First-principles data

Task: estimate the r2SCAN+rVV10 result for a surface Rh atom (bonded to 9 Rh, and to Cl of the adsorbate; 0.1 Å above the adsorbate-free surface's top heavy atom) beside intact adsorbed PCl3 on bare Rh(111) (coverage 1.01 per nm²) (remark: at best metastable, as a reacted form is lower).
Answer: shortest bond length Rh-Rh 2.66 Å, longest bond length Rh-Rh 2.73 Å and bond length Rh-Cl (to the adsorbate) 2.49 Å